Ba3CaH4N4 [I4mm] by PBEsol+D3 (remark: doubtful: the cell and its end members may not have kept one structure) -> energy of mixing from BaHN and CaHN in the I4mm structure 45.60 meV/atom
BaCaH2N2 [I41md] by PBE0 (remark: doubtful: it includes the strain energy of another functional's geometry) -> energy of mixing from BaHN and CaHN in the I4mm structure 62.24 meV/atom
BaCa3H4N4 [I4mm] by hybrid DFT (HSE06) (remark: doubtful: it includes the strain energy of another functional's geometry) -> energy of mixing from BaHN and CaHN in the I4mm structure 53.20 meV/atom